DFT results

| Compound | Case | Functional | Remark | Result |
|---|---|---|---|---|
| amorphous oxide with a metal composition of In:Ga:Zn = 1:2:1 | O atom (bonded to 2 In, 1 Ga and 1 Zn; 2.97 Å from the defect) at interstitial H (charge -1; as a hydroxyl; nearest metals Ga at 2.5 Å, In at 2.7 Å, In at 3.0 Å, Ga at 3.1 Å and Zn at 3.1 Å) | r²SCAN | such values missed their lab check; a learned potential made the glass; it may ionize in a larger cell; metals trap two of the electrons, and in HSE06 such forms are almost never as stable as charge +1 | quadrupole coupling C_Q of ¹⁷O 2.58 MHz; field-gradient asymmetry η 0.22 |
| amorphous In-Ga oxide (In:Ga = 2:1) | O atom (bonded to 3 In; 2.95 Å from the defect) at an O vacancy holding one H (charge +1; as H on metal; the missing O was bonded to 2 In and 1 Ga; nearest metals Ga at 1.9 Å, In at 2.1 Å, In at 2.7 Å, In at 3.3 Å and In at 3.5 Å) | HSE06 on r²SCAN geometries | such values missed their lab check; a learned potential made the glass | quadrupole coupling C_Q of ¹⁷O 6.06 MHz |
| amorphous oxide with a metal composition of In:Ga:Zn = 3:2:1 | O atom (bonded to 1 In and 2 Zn; 3.25 Å from the defect) at interstitial H (charge -1; as H on metal; nearest metals Ga at 1.6 Å, In at 2.3 Å, Zn at 2.7 Å, In at 2.8 Å and In at 3.3 Å) | r²SCAN | such values missed their lab check; a learned potential made the glass; usually not the lowest form at this charge | quadrupole coupling C_Q of ¹⁷O 6.31 MHz; field-gradient asymmetry η 0.33 |
| amorphous oxide with a metal composition of In:Ga:Zn = 2:1:2 | O atom (neighbours Ga at 1.93 Å (which has 3 O), In at 2.06 Å (5 O), In at 2.08 Å (4 O); 2.99 Å from the defect) at an O vacancy (charge 0; the missing O was bonded to 1 In, 1 Ga and 1 Zn; nearest metals Ga at 1.7 Å, Zn at 1.8 Å, Zn at 2.6 Å, In at 2.9 Å and Ga at 3.7 Å) | LAK on r²SCAN geometries | such values missed their lab check; a learned potential made the glass | quadrupole coupling C_Q of ¹⁷O 5.03 MHz; field-gradient asymmetry η 0.26 |
| amorphous form of In₂O₃ | O atom (bonded to 4 In at 2.16 to 2.24 Å), pristine structure from quench run 5 | HSE06 on r²SCAN geometries | such values missed their lab check; a learned potential made the glass | quadrupole coupling C_Q of ¹⁷O 2.21 MHz |
| amorphous indium-zinc oxide (1:2 In:Zn) | O atom (bonded to 4 In; 2.73 Å from the defect) at interstitial H (charge -1; as a hydroxyl; nearest metals Zn at 2.4 Å, Zn at 2.4 Å, In at 2.6 Å, In at 2.7 Å and Zn at 2.7 Å) | HSE06 on r²SCAN geometries | such values missed their lab check; a learned potential made the glass; it may ionize in a larger cell; metals trap two of the electrons, and in HSE06 such forms are almost never as stable as charge +1; includes a lasting rearrangement of the glass | quadrupole coupling C_Q of ¹⁷O -3.50 MHz |
| amorphous oxide with a metal composition of In:Ga:Zn = 1:3:6 | O atom (bonded to 5 Zn; to 4 Zn without the defect; 3.12 Å from the defect) at an O vacancy (charge 0; the missing O was bonded to 1 Ga and 2 Zn; nearest metals Zn at 1.3 Å, Ga at 1.6 Å, Ga at 2.8 Å, Zn at 2.9 Å and Zn at 3.4 Å) | LAK on r²SCAN geometries | such values missed their lab check; a learned potential made the glass | quadrupole coupling C_Q of ¹⁷O 1.20 MHz |
| amorphous In-Zn oxide (In:Zn = 2:1) | O atom (bonded to 3 In and 1 Zn; 3.52 Å from the defect) at an O vacancy (charge +2; the missing O was bonded to 4 In; nearest metals In at 2.3 Å, In at 2.4 Å, In at 2.5 Å, In at 2.8 Å and Zn at 3.4 Å) | LAK on r²SCAN geometries | such values missed their lab check; a learned potential made the glass; the sign means little, as η is near 1 | quadrupole coupling C_Q of ¹⁷O -1.64 MHz |